First-principles data

Within r2SCAN on HSE06 geometries, a pair made of substitutional P on the Ge site and substitutional Y on the Ge site in hexagonal germania (charge +1, spin 1/2, about C1 symmetry, nucleus: Ge with 4 O at 1.74 Å, 3.68 Å from the atom with the most spin) (remark: a lower, rearranged state exists; the isotropic part lacks core polarization) is found to have an isotropic ⁷³Ge hyperfine coupling a of 0.91 MHz and an axial ⁷³Ge hyperfine coupling b (A∥ = a + 2b) of -0.06 MHz.
Within HSE06 hybrid DFT, substitutional Pt in diamond-cubic germanium [Fd-3m, cubic] (at the measured lattice, charge +1, spin 1/2, about C3v symmetry, nucleus: Ge with 4 Ge at 2.45 to 2.46 Å, 6.21 Å from the atom with the most spin, mean of 3 alike) (remark: sensitive to the k-mesh; the isotropic part lacks core polarization) is found to have an isotropic ⁷³Ge hyperfine coupling a of -9.79 MHz and an axial ⁷³Ge hyperfine coupling b (A∥ = a + 2b) of -0.91 MHz.
Within HSE06 hybrid DFT, a pair made of substitutional Sn on the Ge site and a H interstitial defect in zincblende Si0.5Ge0.5 (an ordered alloy, charge 0, spin 1/2, about C3v symmetry, nucleus: Ge with 4 Si at 2.40 Å, 4.04 Å from the atom with the most spin, mean of 3 alike) (remark: this charge is never the stable one; sensitive to the k-mesh; rough, as it's sensitive to the k-mesh; the isotropic part lacks core polarization) is found to have an isotropic ⁷³Ge hyperfine coupling a of -4.15 MHz and an axial ⁷³Ge hyperfine coupling b (A∥ = a + 2b) of -1.57 MHz.
A pair made of substitutional Ge on the Y site and substitutional N on the O site in bixbyite yttria (charge +1, spin 1/2, on the Y site with 6 O at a mean 2.28 Å, about C1 symmetry, nucleus: Ge with 3 O at 1.82 to 1.83 Å and 1 N at 1.86 Å, part of the defect, 1.86 Å from the atom with the most spin) was studied in r2SCAN on HSE06 geometries (remark: the isotropic part lacks core polarization), where its isotropic ⁷³Ge hyperfine coupling a equals 22.5 MHz and its axial ⁷³Ge hyperfine coupling b (A∥ = a + 2b) equals 0.50 MHz.
Within DD-PBE0 on HSE06 geometries, a pair made of substitutional Ge on the Al site and substitutional Hf on the Al site in α-aluminum oxide (charge -1, spin 1/2, about C3 symmetry, nucleus: Ge with 3 O at 2.01 Å, part of the defect and with the most spin) (remark: the isotropic part lacks core polarization) is found to have an isotropic ⁷³Ge hyperfine coupling a of -172 MHz and an axial ⁷³Ge hyperfine coupling b (A∥ = a + 2b) of -31.1 MHz.
Within HSE06 hybrid DFT, Fe on Ga's site next to Ge on Ga's site in wurtzite GaN [P63mc] (charge +1, spin 5/2, about Cs symmetry, nucleus: Ge with 4 N at 1.88 Å, part of the defect, 3.2 Å from the atom with the most spin) (remark: the isotropic part lacks core polarization) is found to have an isotropic ⁷³Ge hyperfine coupling a of -0.96 MHz and an axial ⁷³Ge hyperfine coupling b (A∥ = a + 2b) of -0.14 MHz.
Within DD-PBE0 on HSE06 geometries, a pair made of substitutional Ge on the Al site and substitutional Zr on the Al site in w-aluminum nitride (charge -1, spin 1/2, about Cs symmetry, nucleus: Ge with 3 N at 1.98 to 2.00 Å and 1 Zr at 2.60 Å, part of the defect, 2.6 Å from the atom with the most spin) (remark: the isotropic part lacks core polarization) is found to have an isotropic ⁷³Ge hyperfine coupling a of 68.2 MHz and an axial ⁷³Ge hyperfine coupling b (A∥ = a + 2b) of -3.95 MHz.